Computed values

With r2SCAN, we obtain for Ti₃Ta₂C₅(010) [Immm] (4.4 Å slab) a D(E) averaged from about 0.2 eV below to about 0.2 eV above EF of 0.378 states/eV per atom.

Calculations on CoIr [P3̄m1] with TM yield a net magnetization of 0.87 Bohr magnetons per atom.

With PBEsol, we obtain for a neutral Cu interstitial in FrLiPo [P4/nmm] (24-atom cell, from the pure elements) (remark: doubtful) a formation energy E_f of 3.19 eV.

With SevenNet-0 (machine-learned potential), we obtain for the (010) surface of InSeO3F [P-1] (12.4 Å film) an E_surf of 0.35 J/m^2.

With LAK, we obtain for the (001) surface of MgS2 [Pa-3] (15.2 Å film) an ionization potential (IP) of 5.95 eV.

Calculations on SnGeSi₂O₈ [P1] with r2SCAN yield a formation energy referenced to the Cc phases of GeSiO₄ and SnSiO₄ of 4.957 meV per atom.

With HSE06, we obtain for Al₂InPSb₂(112̄0) [P3m1] (4.3 Å slab) an ionization potential (IP) of 5.71 eV.

With HSE06, we obtain for NiPtHf₂Si₂ [R3m] an electron band mass of 0.99 m₀.